First-principles data

Within HLE16, Zn2SnGeAs4 [I-4, no. 82] is found to have an electron effective mass m* of 0.04 m_0.